Calculated properties

[r²SCAN+rVV10] K3AsSe3 in P213: average volume per atom = 31.9 Å³/atom
[r²SCAN+rVV10] orthorhombic BaPtBi2 in Cmmm: density of states at the Fermi energy including spin-orbit interaction = 0.16 per eV per atom